Simulation summary

a-SiO₂ (4.1 OH/nm²), Si(NCO)4 adsorbed, 1.45 nm² periodic slab model
functional: r²SCAN+rVV10
remark: not checked against measurements; one patch of a glass that a learned potential made; the reference surface relaxed to a lower form; the slab has a lower form
molecular adsorption energy (negative if bound): -1.14 eV

clean (110) facet of W, MoCl5 adsorbed on a full inhibitor layer of trimethylamine (bound by NMe3 → C3H8N* + ½ H2; 3.4 per nm²), 1.48 nm² periodic slab model
functional: optB88-vdW//r²SCAN+rVV10
remark: not checked against measurements
molecular adsorption energy (negative if bound): -3.50 eV

amorphous Si3N4 with 4.3 NH2 and 4.3 NH per nm², tetrakis(dimethylamido)hafnium adsorbed on a full inhibitor layer of butyltrihydroxysilane (bound by Si(nBu)(OH)3 + NH2* → SiC4H11O3* + NH3; 3.4 per nm²), less one molecule per cell,, 1.16 nm² cell
functional: optB88-vdW//r²SCAN+rVV10
remark: not checked against measurements; one patch of a glass that a learned potential made; the reference layer relaxed to a lower form; the slab has a lower form
molecular adsorption energy (negative if bound): -1.67 eV